| Compound | Symmetry | Method | Calculated band gap [eV] |
|---|---|---|---|
| BeAlB | F-43m | r2SCAN+SOC | 0.00 |
| Cs2WO2F4 | C2/m | DFT-HSE06 | 4.14 |